DFT results

At the r²SCAN+rVV10 on r²SCAN geometries level, (111) cleavage through a layer of interstitial H in carbon (Fd$\bar{3}$m) (H areal density 9.12 nm⁻², i.e. 1 per 2 in-plane primitive cells, uncharged cell, interlayer spacing 1.54 Å at the cut) (remark: not checked against measurements; may depend on the slab's thickness; the guests' form in the crystal is probably only metastable; less certain, as the guest may lift the face's reconstruction) shows a segregation energy per H atom from the bulk to the relaxed fracture surface (negative for an embrittler) of -5.10 eV, a relative change in relaxed cleavage energy compared with the pristine crystal of -88.2 % and a relaxed W$_{sep}$ (total for the two surfaces) of 1.002 J m⁻². At the HSE06 on r²SCAN geometries level, (01$\bar{1}$2) cleavage through a layer of interstitial H in lithium tantalate (R3c) (LiNbO$_{3}$-type crystal split between planes 1.03 Å apart, H at 7.12 per nm² (2 per primitive cell of the plane), no net charge, one half ending in Li and the other in O) (remark: not checked against measurements; may depend on the slab's thickness) shows a segregation energy per H atom from the bulk to the relaxed fracture surface (negative for an embrittler) of -1.17 eV, a relative change in relaxed cleavage energy compared with the pristine crystal of -68.6 % and a relaxed W$_{sep}$ (total for the two surfaces) of 0.610 J m⁻². At the r²SCAN+rVV10 on r²SCAN geometries level, cleavage through a sheet of interstitial H in the (111) plane of Ir (Fm-3m) (31.27 H per nm² or 2 per primitive cell of the plane, neutral cell, cut between atomic planes 2.22 Å apart) (remark: the guests by themselves already part the crystal) shows a segregation energy per H atom from the bulk to the relaxed fracture surface (negative for an embrittler) of -1.19 eV and a relative change in relaxed cleavage energy compared with the pristine crystal of -100.8 %.